compound & space group & system & theory & calculated energy gap [eV] \\
\hline
As$_2$PTe$_3$ & Cm, no. 8 & - & rVV10 & 0.00 \\
Pb3SnSe2Te2 & Cm & (010) surface, 4.4 Å film & HISS & 1.85 \\